DFT results

Compound	Symmetry	System	Theory	Remark	Result	experimental value
NbAu₂	P6/mmm, #191	Pd on the Nb site, site fraction 1/9	PBEsol	-	N(E) within ~0.4 eV of E_F 0.442 states/eV per atom	-
(11-20)-oriented Ta₂VO₆ surface	P-31m, #162	5.2 Å thick film	HSE12s	-	ionization potential (IP) 4.85 eV	-
YSc2InN4	C2/m	Cd substituting for Y, 1 in 4	HSE06	-	calculated maximum gap around the Fermi energy 2.068 eV; calculated E_gap (HOMO-LUMO) 0.000 eV	-
YSc2RhAl3Si2	Amm2	neutral Si vacancy, 36-atom cell, from the pure elements	HSE06	doubtful: it includes the strain energy of another functional's geometry	defect formation enthalpy ΔH_f 2.69 eV	-
SrPd₂Bi₂	P-1, #2	Mg on the Bi site (5-fold site), site fraction 1/12	PBEsol	-	length of lattice vector a 4.744 Å; b lattice parameter 4.943 Å; cell length c 10.54 Å; average distance from the dopant site to its 5 nearest neighbors 2.682 Å; volumetric strain based on volume per atom -0.773 %	-
EuIrAl₄Si₂	P4/mmm, #123	Mn on the Ir site, site fraction 1/4	PBEsol	-	spin polarization near E_F 57.06 %; maximum local spin moment 6.728 μB	-
In₃AsS₃	P1, #1	Sn on the As site, site fraction 1/4	r2SCAN	-	length of lattice vector a 4.024 Å; b lattice parameter 7.278 Å; cell length c 7.304 Å; average distance from the dopant site to its 4 nearest neighbors 2.764 Å; volumetric strain based on volume per atom 2.706 %	-
TiSn2PtSe8	P3m1	neutral Se vacancy (site 7 of 8), 36-atom cell	PBEsol+DMFT	-	largest long-lived d-shell local moment in the paramagnetic state 0.039 μB; maximum short-time (τ = 0) d-shell moment 1.446 μB	-
CsNiC2N2Cl	I4/mmm	neutral Ni interstitial, 28-atom cell, from the pure elements	r2SCAN	-	defect formation enthalpy ΔH_f 2.02 eV	-
chalcopyrite AgInTe₂	-	Lu on the In site, site fraction 1/8	r2SCAN+rVV10	-	calculated maximum gap around the Fermi energy 0.748 eV; calculated E_gap (HOMO-LUMO) 0.748 eV	undoped AgInTe2 (I-42d): band gap 0.99 eV (300 K, indirect, absorption)
Ni6SiSb	P4/mmm	-	HSE06	-	N(E) within ~0.4 eV of E_F 0.357 states/eV per atom	-
CaPtPdAl₂	P4/nmm, #129	neutral Al-on-Pt antisite defect, 40-site supercell	r2SCAN	-	N(E) within ~0.4 eV of E_F 0.447 states/eV per atom	-